Rb2AgTaSe4 [Fddd]; r²SCAN+rVV10; density 5.08 g/cm³; energy above competing phases -12 meV/atom; cohesive energy 4.08 eV/atom